Simulation summary

monoclinic BaSeAsPO8 (space group Cm) / sX-LDA (remark: doubtful: it includes the strain energy of another functional's geometry) / ΔE_mix vs. C2/m BaSeP2O8 and C2/m BaSeAs2O8 1.029 meV/atom